Computed values

We ran HSE06+D3(BJ) on HfTeS4 (C2/m) and found that its cell volume per atom is 22.2 Å³/atom. We ran vdW-DF-C09 on tetragonal Pd<sub>5</sub>SnAs (#123) (remark: doubtful: it includes the strain energy of another functional's geometry) and found that its formation energy per atom is -0.42 eV atom⁻¹.